Computed values

| Crystal | Symmetry | Theory | net magnetic moment μ [Bohr magnetons per atom] |
|---|---|---|---|
| Co2Ni2Pt | I4/mmm | r²SCAN | 1.14 |